Crystal; Space group; System; Functional; Result
AlBN₂; R3m; +3% biaxial strain parallel to (0001); HSE06; calculated minimum vertical band gap 5.335 eV
lanthanum osmium silicide (LaOsSi₃); I4mm; -2% biaxial strain parallel to (001); HSE06; calculated bandgap energy 0.00 eV
ordered AlP₀.₈₇₅As₀.₁₂₅; F4̄3m; -; r2SCAN; V/N 20.8 Å3/atom
rock-salt strontia; -; +0.5% [110] uniaxial strain; PBEsol; min. optical phonon freq. at Γ (imag. as negative) 200.3 cm⁻¹